Computed values

1. initially bare 4H-SiC(11-20), after adsorbing 14.9 S per nm², reaction H2S(g) → S(surface) + H2(g), 1.07 nm² cell: r2SCAN+rVV10 (remark: this method missed its lab check on metals; a rebuilt layer, which a real surface needn't reach) coverage-averaged reaction energy, 0 → this coverage -0.59 eV
2. TiO2-terminated tetragonal SrTiO3 (001), originally clean, after adsorbing 2.5 HCl per square nanometre, reaction HCl(g) → HCl(surface, split or whole), 1.21 nm² surface cell: HSE06//r2SCAN+rVV10 (remark: not checked against measurements) coverage-averaged reaction energy, 0 → this coverage -1.59 eV, average ΔE of reaction over the coverage range from 0.8 per nm² to the present coverage -1.52 eV
3. initially clean rutile SnO2(110) with 7.0 O atoms per nm² each replaced by 2 F atoms, reaction O(surface) + 2 HF(g) → 2 F(surface) + H2O(g), 1.29 nm² surface cell: rev-vdW-DF2//r2SCAN+rVV10 (remark: not checked against measurements; a rebuilt layer, which a real surface needn't reach; sensitive to the slab's thickness) coverage-averaged reaction energy, 0 → this coverage -1.07 eV, average ΔE of reaction over the coverage range from 4.7 per nm² to the present coverage -0.26 eV
4. Ru(10-10) slab, initially bare, with Cl surface coverage of 2.2 atoms per square nanometre, reaction Cl(g) → Cl(surface), 0.92 nm² surface cell: r2SCAN+rVV10 (remark: this method missed its lab check; its electronic state is in doubt; r2SCAN+rVV10's magnetism here may be an artefact) coverage-averaged reaction energy, 0 → this coverage -4.14 eV
5. GaN(10-10), with one NH2 on each top Ga and one H on each top N, after adsorbing 2.0 HCl per nm², reaction HCl(g) → HCl(surface, split or whole), 0.99 nm² cell: r2SCAN+rVV10 (remark: not checked against measurements) coverage-averaged reaction energy, 0 → this coverage -1.76 eV, average ΔE of reaction over the coverage range from 1.0 per nm² to the present coverage -1.88 eV
6. I-covered TiN(100) at a coverage of 5.6 I atoms/nm², starting from the clean surface, reaction HI(g) → I(surface) + 1/2 H2(g), 0.71 nm² surface cell: RPBE//r2SCAN+rVV10 (remark: not checked against measurements) coverage-averaged reaction energy, 0 → this coverage -1.04 eV
7. initially bare Si(111), with adatoms and rest atoms (2×2), after adsorbing 11.7 Br per nm², reaction 1/2 Br2(g) → Br(surface), 1.53 nm² cell: RPBE//r2SCAN+rVV10 (remark: r2SCAN+rVV10 missed its lab check on metals; a rebuilt layer, which a real surface needn't reach; this coverage is unstable against its neighbours, or a lower structure was missed) coverage-averaged reaction energy, 0 → this coverage -1.25 eV, average ΔE of reaction over the coverage range from 10.4 per nm² to the present coverage 0.51 eV
8. surface obtained by adsorbing 5.5 HCl per nm² on the bare (001) face of anatase TiO2, reaction HCl(g) → HCl(surface, split or whole), 1.28 nm² surface cell: r2SCAN+rVV10 (remark: not checked against measurements; a rebuilt layer, which a real surface needn't reach; the starting surface has a lower form) coverage-averaged reaction energy, 0 → this coverage -1.54 eV, average ΔE of reaction over the coverage range from 3.1 per nm² to the present coverage -0.98 eV
9. Pd(111) slab, initially bare, with F surface coverage of 22.9 atoms per square nanometre, reaction F(g) → F(surface), 0.79 nm² surface cell: r2SCAN+rVV10 (remark: this method missed its lab check; a rebuilt layer, which a real surface needn't reach; r2SCAN+rVV10's magnetism here may be an artefact) coverage-averaged reaction energy, 0 → this coverage -3.01 eV
10. 0.9 Br atoms nm⁻² on initially bare CoSi2(111) ending in a Si-Co-Si trilayer, reaction HBr(g) → Br(surface) + 1/2 H2(g), 1.10 nm² surface cell: r2SCAN+rVV10 (remark: not checked against measurements) coverage-averaged reaction energy, 0 → this coverage -1.37 eV
11. Cl-covered ZrN(100) at a coverage of 9.5 Cl atoms/nm², starting from the clean surface, reaction HCl(g) → Cl(surface) + 1/2 H2(g), 0.84 nm² surface cell: rev-vdW-DF2//r2SCAN+rVV10 (remark: not checked against measurements) coverage-averaged reaction energy, 0 → this coverage -1.76 eV
12. Ge(100) 2×1 with each dimer OH-capped on one atom and H-capped on the other, the OH-capped atoms all on the same side of the row, and 2.3 Cl per nm² substituted for OH, reaction OH(surface) + HCl(g) → Cl(surface) + H2O(g), 1.28 nm² surface cell: RPBE//r2SCAN+rVV10 (remark: r2SCAN+rVV10 missed its lab check on metals) coverage-averaged reaction energy, 0 → this coverage -0.55 eV, average ΔE of reaction over the coverage range from 1.6 per nm² to the present coverage -0.47 eV
13. Rh(100) slab, initially bare, with Br surface coverage of 7.0 atoms per square nanometre, reaction Br(g) → Br(surface), 1.15 nm² surface cell: RPBE//r2SCAN+rVV10 (remark: r2SCAN+rVV10 missed its lab check; its electronic state is in doubt; r2SCAN+rVV10's magnetism here may be an artefact) coverage-averaged reaction energy, 0 → this coverage -2.57 eV
14. F-modified m-ZrO2(001) with 7.5 nm⁻² bridge-bonded F, after 2:1 F-for-O substitution of 2.8 O nm⁻², reaction O(surface) + 2 HF(g) → 2 F(surface) + H2O(g), 1.07 nm² surface cell: RPA@PBEsol//r2SCAN+rVV10 (remark: not checked against measurements; a rebuilt layer, which a real surface needn't reach) coverage-averaged reaction energy, 0 → this coverage -1.48 eV
15. Ir(100) slab, initially bare, with Br surface coverage of 10.2 atoms per square nanometre, reaction Br(g) → Br(surface), 1.18 nm² surface cell: RPBE//r2SCAN+rVV10 (remark: r2SCAN+rVV10 missed its lab check) coverage-averaged reaction energy, 0 → this coverage -1.93 eV
16. Nb(110) slab, initially bare, with Br surface coverage of 4.3 atoms per square nanometre, reaction 1/2 Br2(g) → Br(surface), 0.92 nm² surface cell: RPBE//r2SCAN+rVV10 (remark: r2SCAN+rVV10 missed its lab check) coverage-averaged reaction energy, 0 → this coverage -2.67 eV, average ΔE of reaction over the coverage range from 3.3 per nm² to the present coverage -2.41 eV
17. diamond(111), with one H on each top C atom, after adsorbing 9.1 O per nm², reaction 1/2 O2(g) → O(surface), 0.88 nm² surface cell: HSE06//r2SCAN+rVV10 (remark: r2SCAN+rVV10 missed its lab check on metals) coverage-averaged reaction energy, 0 → this coverage -1.72 eV, average ΔE of reaction over the coverage range from 2.3 per nm² to the present coverage -1.76 eV
18. initially bare GaAs(110), after adsorbing 8.9 Br per nm², reaction 1/2 Br2(g) → Br(surface), 1.35 nm² cell: HSE06//r2SCAN+rVV10 (remark: r2SCAN+rVV10 missed its lab check on metals; a rebuilt layer, which a real surface needn't reach) coverage-averaged reaction energy, 0 → this coverage -1.30 eV, average ΔE of reaction over the coverage range from 5.9 per nm² to the present coverage -0.97 eV
19. Al(100) slab, initially bare, with Br surface coverage of 9.4 atoms per square nanometre, reaction Br(g) → Br(surface), 1.27 nm² surface cell: rev-vdW-DF2//r2SCAN+rVV10 (remark: r2SCAN+rVV10 missed its lab check; a rebuilt layer, which a real surface needn't reach) coverage-averaged reaction energy, 0 → this coverage -3.07 eV
20. AlN(0001), with three F for every four top Al atoms, after replacing 4.0 N per nm² by 3 F each, reaction N(surface) + 3/2 F2(g) → 3 F(surface) + 1/2 N2(g), 1.00 nm² cell: rev-vdW-DF2//r2SCAN+rVV10 (remark: not checked against measurements; a rebuilt layer, which a real surface needn't reach; the polar slab has an unscreened field) coverage-averaged reaction energy, 0 → this coverage -11.36 eV